Simulation summary

| crystal | system | theory | remark | sum of Hf atomic spin populations [electrons] | sum of In atomic spin populations [electrons] | sum of O atomic spin populations [electrons] | sum of Sc atomic spin populations [electrons] |
|---|---|---|---|---|---|---|---|
| monoclinic hafnium oxide | Sc substituting for Hf complexed with In substituting for Hf (ScHf–InHf), charge -1, spin 1/2, about C1 symmetry | DD-PBE0 on HSE06 geometries | a lower, rearranged state exists | -0.01 | 0.00 | 1.02 | -0.01 |